First-principles data

GaN(0001) surface with spectator H adatoms away from the reaction site, reaction NH2* + H* → NH* + H2(g) (elimination from an adsorbed fragment; the group's H leaves with the other site's H) at two neighbouring top atoms (Ga-NH2 and Ga-H), H coverage of 3/4 monolayer, surface supercell of 1.05 nm²; r2SCAN+rVV10 (remark: the surface rearranged as it relaxed); net charge of the reacting Ga atom from Bader analysis of the transition state: 1.68 e; net charge of the reacting N atom from Bader analysis of the transition state: -1.41 e